{"formula": "YRu", "sg": "P63/mmc", "xc": "PBEsol", "compression modulus [GPa]": 109}
{"formula": "WRu4Al3", "sg": "P4/mmm", "xc": "PBEsol", "compression modulus [GPa]": 251}
{"formula": "hexagonal Zr3RuAl3Sn2 intermetallic", "sg": "P-62m, No. 189", "xc": "PBEsol", "compression modulus [GPa]": 114}
{"formula": "hexagonal Mg3Ir2RhIn3 intermetallic", "sg": "P-62m, No. 189", "xc": "PBEsol", "compression modulus [GPa]": 120}
{"formula": "tetragonal La2ZnGa intermetallic", "sg": "P4/mmm, No. 123", "xc": "PET-OMat-S (machine-learned potential)", "compression modulus [GPa]": 46}
{"formula": "rhombohedral Cu5Pb intermetallic", "sg": "R32, No. 155", "xc": "r²SCAN", "compression modulus [GPa]": 120}
{"formula": "trigonal Co2Ga3 intermetallic", "sg": "P-3m1, No. 164", "xc": "HSE06", "compression modulus [GPa]": 159}
{"formula": "rhombohedral calcium scandium tin oxide CaSc2SnO6", "sg": "R3, No. 146", "xc": "SevenNet-0 (machine-learned potential)", "compression modulus [GPa]": 144}
{"formula": "rhombohedral ordered In0.75Al0.25As0.75Sb0.25", "sg": "R3m, No. 160", "xc": "PBEsol", "compression modulus [GPa]": 54}
{"formula": "orthorhombic Ca6Mg3AgAu2 intermetallic", "sg": "Cmmm, No. 65", "xc": "r²SCAN", "compression modulus [GPa]": 33}
{"formula": "orthorhombic ordered Cs0.25Rb0.5K0.25I", "sg": "Cmmm, No. 65", "xc": "HSE06", "compression modulus [GPa]": 10}
{"formula": "orthorhombic barium palladium germanide Ba2PdGe", "sg": "Amm2, No. 38", "xc": "PET-MAD-S 1.6 (machine-learned potential)", "compression modulus [GPa]": 37}
{"formula": "orthorhombic O4SbSc", "sg": "Cmmm, No. 65", "xc": "PBEsol", "compression modulus [GPa]": 186}
{"formula": "ScIn2N3", "sg": "P-3m1", "xc": "PBEsol", "compression modulus [GPa]": 190}
{"formula": "CaAg2Sn", "sg": "P4/mmm", "xc": "PET-OMat-S (machine-learned potential)", "compression modulus [GPa]": 52}
{"formula": "CdPdNiIn", "sg": "F-43m", "xc": "PBEsol", "compression modulus [GPa]": 138}